compound	symmetry	method	result
tetragonal Sc4AsS4	No. 87	DFT-r2SCAN	ρ(300 K) for 8 nm × 8 nm wire (r2SCAN, SOC-corrected where applicable) 57.9 μΩ-cm; Drude momentum relaxation time of electrons at room temperature in r2SCAN, with any spin-orbit coupling correction included 15.6 fs; electrical resistivity due to phonon scattering at 77 K in the Ziman approximation, using r2SCAN with any correction for spin-orbit interaction 3.61 μΩ-cm; unscreened plasma frequency (r2SCAN, spin-orbit corrected where applicable) 2.92 eV; (1/ρ)(dρ/dT) of the phonon-limited resistivity at room temperature in r2SCAN with any SOC correction 0.394 % per K; electrical resistivity anisotropy ratio (max/min) 1.13
tetragonal Ti-Nb-In compound Ti4NbIn3	No. 139	DFT-r2SCAN	ρ(300 K) for 8 nm × 8 nm wire (r2SCAN, SOC-corrected where applicable) 68.7 μΩ-cm; Drude momentum relaxation time of electrons at room temperature in r2SCAN, with any spin-orbit coupling correction included 20.9 fs; electrical resistivity due to phonon scattering at 77 K in the Ziman approximation, using r2SCAN with any correction for spin-orbit interaction 8.74 μΩ-cm; ħω_p (r²SCAN) 2.03 eV; (1/ρ)(dρ/dT) of the phonon-limited resistivity at room temperature in r2SCAN with any SOC correction 0.366 % per K; resistivity anisotropy ρ_max/ρ_min (r2SCAN, with any spin-orbit correction) 1.95